Simulation summary

amorphous Si3N4 film surface with NH2 and NH site densities of 4.3 and 4.3 nm⁻², respectively, reaction N-H* + Ru(EtCp)2 → N-Ru(EtCp)* + EtCpH (Ru(EtCp)2 = bis(ethylcyclopentadienyl)ruthenium), 1.16 nm² of surface per supercell by r2SCAN+rVV10 (remark: one patch of a glass that a learned potential made; the slab has a lower form) => QTAIM charge of the reacting N atom at the transition state -1.56 e, QTAIM charge of the reacting H atom at the transition state 0.29 e, QTAIM charge of the reacting Ru atom at the transition state 0.79 e